formula; symmetry; system; method; result; experiment
L12 Mn3Ir; Pm-3m; -; r²SCAN; "largest atom-resolved magnetic moment 3.74 Bohr magnetons; magnetization 0.78 T; absolute value of the spin polarization at EF 37 %; magnetic energy difference ΔE = E_other − EFM (lowest-energy other order) -399 meV per magnetic atom"; ordered moment = 2.6 μB (L12 (AuCu3 type), for Mn)
Sr4O3; P63/mmc; -; r²SCAN; "calculated density 4.45 g/cm^3; decomposition energy (negative if stable) 158 meV/atom; cohesive energy 4.64 eV atom⁻¹; density of states at the Fermi energy 0.28 per eV per atom"; -
trigonal Cu5S4Te; P-3m1, no. 164; -; r²SCAN+rVV10; "calculated density 5.30 g/cm^3; decomposition energy (negative if stable) 14 meV/atom; cohesive energy 3.78 eV atom⁻¹; density of states at the Fermi energy 0.52 per eV per atom"; -
Fe7Al; R-3m; -; r²SCAN; enthalpy of formation -0.08 eV atom⁻¹; -
monoclinic AgGeSiTe4; C2, no. 5; spin-unpolarized; r²SCAN+rVV10; enthalpy of formation -0.03 eV atom⁻¹; -
tetragonal GaLuO; P4/nmm, no. 129; -; r²SCAN; V/N 17.8 Å³/atom; -
rhombohedral Ac2MgO6Ti; R-3, no. 148; -; HSE; calculated VBM–CBM gap 4.91 eV; -
monoclinic Ga3In2N5; P2_1, no. 4; -; r²SCAN; enthalpy of formation -0.42 eV atom⁻¹; -
monoclinic K2Mo3Na2O12V; Cc, no. 9; -; r²SCAN; "largest atom-resolved magnetic moment 1.99 Bohr magnetons; magnetization 0.00 T; magnetic energy difference ΔE = E_other − EFM (lowest-energy other order) -24 meV per magnetic atom"; -
cubic P6S2Zn11; I-43m, no. 217; -; r²SCAN+rVV10; V/N 18.2 Å³/atom; -
tetragonal CuLa2O6Ti; I-4m2, no. 119; -; HSE; V/N 13.1 Å³/atom; -
PtSc2S4; P-1; -; r²SCAN+rVV10; enthalpy of formation -1.60 eV atom⁻¹; -
B20 NiSi; P213; no spin; r²SCAN; enthalpy of formation -0.37 eV atom⁻¹; NiSi (Pnma): formation enthalpy = -85.772 kJ/mol, or -0.44448 eV/atom
KLi4Ba3H11; P212121; -; HSE; calculated VBM–CBM gap 2.35 eV; -
tetragonal La2O5SrZn; P4/ncc, no. 130; -; r²SCAN; "calculated density 6.26 g/cm^3; decomposition energy (negative if stable) 28 meV/atom; cohesive energy 5.86 eV atom⁻¹"; -
triclinic BaHfSnTe5; P1, no. 1; -; r²SCAN; V/N 36.4 Å³/atom; -